{"compound": "monoclinic Li2CuCl4", "space_group": "C2/m, No. 12", "method": "r²SCAN+U", "formation energy per atom [eV/atom]": -1.49}